SnSSe in P63mc, sheet, 4 layers
functional: PBE+D3(BJ)
remark: doubtful
CBM depth below vacuum: 5.9 eV